First-principles data

At the r2SCAN meta-GGA level, S_As–H_i in GaAs (gallium arsenide) (charge 0, C3v symmetry, local vibrational mode: the highest of 4, mainly a stretch of Ga-H) shows a fractional contribution of the defect's hydrogen atom to the kinetic energy of the mode of 0.99 and an angle of the mode eigenvector to a ⟨111⟩ axis at the defect's hydrogen atom of 0 °.
According to r2SCAN+rVV10//rev-vdW-DF2, the reaction Al(CH3)I* → AlI* + CH3* on Al/Cu-terminated η2-CuAl(001) (axes b < c < a) (remark: the same calculation in rev-vdW-DF2 missed its lab check) has an E_TS − E_IS, with the adsorbed reactant as initial state of 0.78 eV.
According to r2SCAN+rVV10//rev-vdW-DF2, the reaction Ru(Me-amd)2(CO)2* → Ru(Me-amd)(CO)2* + Me-amd* on Ru(10-15) precovered with 17.7 Si per nm² (1.69 nm² cell, Me-amd: N,N'-dimethylacetamidinate) (remark: the same calculation in rev-vdW-DF2 missed its lab check on clean surfaces' barriers; the surface itself rearranges; the layer rearranges into a lower form than its reference; the layer is metastable; DFT didn't follow the whole path) has a reverse activation barrier from the separately adsorbed products of 3.61 eV.
At the ωB97X-D3(BJ) level, the gas-phase TS for protolytic formation of Ir(OOH)F5 from IrF6 and H2O2 with release of HF (quartet path) shows an Ir-F distance (breaking bond) of 2.51 angstrom, a Mayer bond order of the breaking Ir–F bond of 0.16, a H-O distance (breaking bond) of 1.95 angstrom, a Mayer bond order of the breaking H–O bond of 0.02, an incipient Ir–O bond distance of 2.73 angstrom and a BO_Mayer(Ir–O) of the forming bond of 0.16.